| Compound | Space group | Functional | Elastic constant C13 [GPa] | Elastic constant C33 [GPa] | Elastic constant C44 [GPa] | Poisson's ratio (Hill average) |
|---|---|---|---|---|---|---|
| NbS2 | No. 166 | r²SCAN+D3(BJ) | 11.87 | 53.21 | 6.17 | 0.288 |